Simulation summary

Sr2Ag2USe5 (C2/m) by r2SCAN+rVV10 → mean Bader charge on silver atoms 0.26 e, mean Bader charge on strontium atoms 1.53 e, mean Bader charge on uranium atoms 1.94 e, mean Bader charge on selenium atoms -1.10 e
Zn2V3O8 (P1) by r2SCAN+U → mean Bader charge on zinc atoms 1.39 e, mean Bader charge on vanadium atoms 2.19 e, mean Bader charge on oxygen atoms -1.17 e
Ni13Pt2 (P-1) by r2SCAN → mean Bader charge on nickel atoms 0.10 e, mean Bader charge on platinum atoms -0.67 e
orthorhombic KGaF<sub>4</sub> (Pnma, orthorhombic) by r2SCAN → mean Bader charge on potassium atoms 0.91 e, mean Bader charge on gallium atoms 2.22 e, mean Bader charge on fluorine atoms -0.78 e